scalar-relativistic PBE0 gives an isolated pair of neutral Rh and Ba atoms (lowest electronic state found, classical scattering by the repulsive part of the potential, by centre-of-mass energy) (remark: not checked against measurements) a σ_MT(E = 100 eV) of 5.12 Å², a σ_MT(E = 300 eV) of 3.47 Å², a σ_MT(E = 1000 eV) of 2.00 Å² and a σ_MT(E = 3000 eV) of 1.09 Å². scalar-relativistic MP2 gives the H–Mg pair (neutral atoms, isolated) (vs. E_cm, classical scattering on the repulsive part of V(r), lowest state found) (remark: not checked against measurements) a σ_MT(E = 100 eV) of 0.563 Å², a σ_MT(E = 300 eV) of 0.205 Å² and a σ_MT(E = 1000 eV) of 0.0579 Å². scalar-relativistic ωB97M-V predicts that an isolated pair of neutral P and Ge atoms (lowest electronic state found, classical scattering by the repulsive part of the potential, by centre-of-mass energy) (remark: not checked against measurements) has a σ_MT(E = 100 eV) of 3.26 Å², a σ_MT(E = 300 eV) of 1.89 Å², a σ_MT(E = 1000 eV) of 0.976 Å² and a σ_MT(E = 3000 eV) of 0.456 Å². scalar-relativistic PBE0 predicts that the B–Os pair (neutral atoms, isolated) (vs. E_cm, classical scattering on the repulsive part of V(r), lowest state found) (remark: not checked against measurements) has a σ_MT(E = 100 eV) of 2.49 Å², a σ_MT(E = 300 eV) of 1.48 Å², a σ_MT(E = 1000 eV) of 0.721 Å² and a σ_MT(E = 3000 eV) of 0.330 Å². scalar-relativistic Hartree-Fock predicts that the Pd–Tl pair (neutral atoms, isolated) (vs. E_cm, classical scattering on the repulsive part of V(r), lowest state found) (remark: not checked against measurements) has a σ_MT(E = 100 eV) of 5.79 Å², a σ_MT(E = 300 eV) of 3.75 Å², a σ_MT(E = 1000 eV) of 2.15 Å² and a σ_MT(E = 3000 eV) of 1.21 Å². scalar-relativistic CCSD(T) predicts that the As–Nb pair (neutral atoms, isolated) (vs. E_cm, classical scattering on the repulsive part of V(r), lowest state found) (remark: not checked against measurements) has a σ_MT(E = 100 eV) of 4.51 Å², a σ_MT(E = 300 eV) of 2.79 Å², a σ_MT(E = 1000 eV) of 1.48 Å² and a σ_MT(E = 3000 eV) of 0.797 Å². scalar-relativistic MP2 predicts that an isolated pair of neutral H and Se atoms (lowest electronic state found, classical scattering by the repulsive part of the potential, by centre-of-mass energy) (remark: not checked against measurements) has a σ_MT(E = 100 eV) of 0.907 Å², a σ_MT(E = 300 eV) of 0.393 Å², a σ_MT(E = 1000 eV) of 0.138 Å² and a σ_MT(E = 3000 eV) of 0.0438 Å². scalar-relativistic PBE0 predicts that an isolated neutral Mn–Mn atom pair (vs. E_cm, classical scattering on the repulsive part of V(r), lowest state found) (remark: not checked against measurements) has a σ_MT(E = 100 eV) of 2.81 Å², a σ_MT(E = 300 eV) of 1.78 Å², a σ_MT(E = 1000 eV) of 0.992 Å² and a σ_MT(E = 3000 eV) of 0.520 Å².